Computed values

crystal & symmetry & method & result \\
\hline
Ce2CoRu & Pmmn & r²SCAN & electric field gradient V_zz at Co 13.1 ×10²¹ V/m²; asymmetry parameter η of the Co EFG tensor 0.81; magnitude of the Co quadrupole coupling constant 133 MHz; highest ν_NQR(Co) 26.6 MHz; electric field gradient V_zz at Ru -21.5 ×10²¹ V/m²; asymmetry parameter η of the Ru EFG tensor 0.45 \\
Zr2GeTe & R3m & r²SCAN & atomic volume 23 Å^3/atom \\
Y3Ag2Al4 & C2/m & r²SCAN & interband ε_2 at 3 eV 12; interband ε_2 at 5 eV 7.6 \\
Ba2Zn3In4Ge & P-4m2 & r²SCAN & interband ε_2 at 0.5 eV 87; interband ε_2 at 0.75 eV 48; interband ε_2 at 1 eV 26; interband ε_2 at 1.25 eV 22; interband ε_2 at 1.5 eV 25; interband ε_2 at 2 eV 18 \\
MoPd5Pt2 & Pbam & r²SCAN & average Bader charge of Mo 1.21 e; average Bader charge of Pd -0.07 e; average Bader charge of Pt -0.43 e \\
TaNb3(PO4)6 & R3 & HSE & computed lowest direct bandgap 0.78 eV \\
VMoB3 & Cmcm & r²SCAN & ε′(633 nm) -3.5; dielectric loss factor ε″ at 633 nm wavelength 23 \\
La2HfO5 & Cmcm & r2SCAN shifted to the HSE06 gap & direct optical absorption onset E_onset at 1 μm⁻¹ 5.48 eV; computed offset of the absorption onset above the band gap 0.44 eV; direct optical absorption onset E_onset at 10 μm⁻¹ 6.22 eV; α_direct at λ = 589 nm 0.00 per μm; limiting efficiency of a 0.5-micrometre-thick solar cell based on the direct absorption spectrum 0.0 % \\
Tc2Ru5Ir & Amm2 & r²SCAN & R at λ = 450 nm 72 %; R at λ = 550 nm 69 %; R at λ = 633 nm 65 %; R at λ = 650 nm 64 % \\
Zr21S8 & I4/m & r²SCAN & shortest Zr–S distance 2.60 Å \\
NiGaIO6 & P-31c & HSE & computed energy gap 3.6 eV \\
Cu2FeInTe4 & I-4 & r2SCAN+rVV10 & net magnetization 0.0 μ_B/atom \\
Y2TaB6 & P6/mmm & r²SCAN & ρ × λ (worst axis) 16.5 ×10⁻¹⁶ Ω m² \\
Sc4IrPd2Zn & R-3m & r²SCAN & electric field gradient V_zz at Pd -1.78 ×10²¹ V/m²; asymmetry parameter η of the Pd EFG tensor 0.00; magnitude of the Pd quadrupole coupling constant 28.5 MHz; highest ν_NQR(Pd) 8.54 MHz; electric field gradient V_zz at Zn -0.51 ×10²¹ V/m²; asymmetry parameter η of the Zn EFG tensor 0.00 \\
Ti4O3F9 & C2 & r2SCAN+U shifted to the HSE06 gap & computed offset of the absorption onset above the band gap 0.42 eV; direct optical absorption onset E_onset at 10 μm⁻¹ 1.36 eV; α_direct at λ = 589 nm 18 per μm; limiting efficiency of a 0.5-micrometre-thick solar cell based on the direct absorption spectrum 20.4 % \\
Ba2Pd6AuSi & C2/m & r²SCAN & atomic volume 22 Å^3/atom \\
Ba2(O2)F2 & C2/m & r²SCAN & B/G ratio 2.25; compressional wave velocity 4.51 km/s; shear sound velocity 2.38 km/s; average acoustic velocity 2.66 km/s; Debye temperature (Θ_D) 302 K; minimum phonon thermal conductivity 0.75 W/mK \\
CaCr(PO4)2 & C2/m & HSE & computed lowest direct bandgap 1.79 eV \\
Y4Te3S4 & C2/m & HSE & computed lowest direct bandgap 2.10 eV; computed band gap including spin-orbit coupling 2.01 eV; computed minimum direct band gap with spin-orbit coupling 2.03 eV \\
MgPd2Zn10 & Fmmm & r²SCAN & atomic volume 15 Å^3/atom \\
Ba3InAs3 & Cmce & r2SCAN+rVV10 shifted to the HSE06 gap & long-wavelength refractive index 2.96; electronic contribution to the dielectric constant 8.75; RI at 589 nm 3.56; optical birefringence (λ → ∞) 0.100; birefringence at 589 nm 0.119; direct optical absorption onset E_onset at 1 μm⁻¹ 1.29 eV \\
Sc2Ru3Al & Cmmm & r²SCAN & optical absorption per unit volume of a small spherical particle in water between 400 and 700 nm 16 μm²/μm³; optical absorption per unit volume of a small spherical particle in water between 700 and 1350 nm 6.9 μm²/μm³ \\
La2AcGaN4 & Cmcm & r²SCAN & m_e*[100] 0.27 m_0; electron effective mass along the b axis 0.53 m_0; electron effective mass m_e* along the c direction 0.75 m_0 \\
BaTa3Se6 & P63/mcm & r2SCAN+rVV10 & density of states at the Fermi level 0.40 per eV per atom \\
Ba2LaCu4O8 & Cmmm & r²SCAN & electric field gradient V_zz at Ba 8.57 ×10²¹ V/m²; asymmetry parameter η of the Ba EFG tensor 0.91; magnitude of the Ba quadrupole coupling constant 48.9 MHz; highest ν_NQR(Ba) 27.6 MHz; electric field gradient V_zz at La -12.0 ×10²¹ V/m²; asymmetry parameter η of the La EFG tensor 0.13 \\
Mn2As3 & C2/m & r²SCAN & atomic volume 18 Å^3/atom \\
LiSrPuBr6 & P-31c & HSE & computed lowest direct bandgap 3.46 eV \\
Cs2TiI5Br & I4mm & r2SCAN+rVV10 & atomic volume 40 Å^3/atom \\
Ca2Pd3Bi4 & I4/mmm & r2SCAN+rVV10 & reflection dip wavelength λ_dip 490 nm; reflectance at the dip 38 % \\
ordered Hg0.75Cd0.25Se & I-42m & r2SCAN+rVV10 & E_form -0.3 eV atom⁻¹ \\
CuFeCr4Se4S4 & F-43m & r²SCAN & B/G ratio 2.11; compressional wave velocity 5.28 km/s; shear sound velocity 2.85 km/s; average acoustic velocity 3.18 km/s; Debye temperature (Θ_D) 355 K; minimum phonon thermal conductivity 0.86 W/mK \\
La2ZnSi & P21/m & r²SCAN & stiffness coefficient c46 9.8 GPa \\